reaction Si2H6* → 2 SiH3* on Ir(111) precovered with 2.5 Me-amd per nm², 1.61 nm² cell, Me-amd: N,N'-dimethylacetamidinate
functional: harmonic transition-state theory on RPBE//rev-vdW-DF2
remark: a bond is so stretched that an adsorbate may be little more than its pieces; the path may rise further; only an estimate, as no saddle converged
base-10 logarithm of the per-site reverse rate constant in s⁻¹ at 300 °C and unit coverages: -24.7

reaction step from RuCl2(CO)3* and Si(CH3)3* to RuCl(CO)3* and SiCl(CH3)3* on the Ru(0001) facet
functional: harmonic transition-state theory on r2SCAN+rVV10//rev-vdW-DF2
remark: the same calculation in rev-vdW-DF2 missed its lab check on barriers; a ligand is bound by another atom than usual; an earlier saddle may be higher
base-10 logarithm of the per-site reverse rate constant in s⁻¹ at 300 °C and unit coverages: 2.4